Computed values

| Compound | Space group | Case | Method | Remark | Result |
|---|---|---|---|---|---|
| 3R-CuLaO2 | - | substitutional Na impurity at the La site (Na_{La}), 1 in 8 | r²SCAN | - | substitution energy 7.38 eV |
| Sn4Ag | #125 | - | PET-MAD-S 1.6 (machine-learned potential) | without LO-TO splitting | top optical phonon 129 cm-1 |
| K2TlCl3 | Immm | - | PET-OMAD-S (machine-learned potential) | - | energy of formation -1.65 eV/atom |
| 6R-calcium disilicide | #166 | neutral H at an interstitial site (H_{i}), 24-atom cell | r²SCAN | - | largest shift of a host atom 0.175 Å |
| Ta3Zr2Ge4 | #14 | - | HSE06 | - | calculated band gap 0.00 eV |
| CrCoAs2(100) surface | #31 | 3.5 Å film | r²SCAN | - | work function 5.14 eV |
| Zr4CoAg | P4/mmm | neutral Ag vacancy, 24-atom cell | PBEsol | - | density of states within about 0.4 eV of the Fermi level 0.864 states/eV per atom; spin polarisation near the Fermi level -6.87 %; net spin moment of the cell 2.166 μB; largest spin moment on one atom 0.657 μB |
| BiMgCs(100) surface | #129 | 5.0 Å film | HSE12s | - | calculated band gap 1.29 eV |
| Cr2SnTe4 | #141 | neutral Te vacancy (V_{Te}), 28-atom cell, from the pure elements | AM05 | doubtful: it includes the strain energy of another functional's geometry | defect formation energy 1.84 eV |
| Rh2USi2 | #69 | neutral U vacancy (V_{U}), 30-atom cell, from the pure elements | SevenNet-l3i5 (machine-learned potential) | - | defect formation energy 1.92 eV |
| CuPtRhTi | #2 | - | HSE06 | - | density of states within about 0.4 eV of the Fermi level 0.194 states/eV per atom |
| InTa7 | #65 | - | optPBE-vdW | - | density of states within about 0.4 eV of the Fermi level 0.851 states/eV per atom |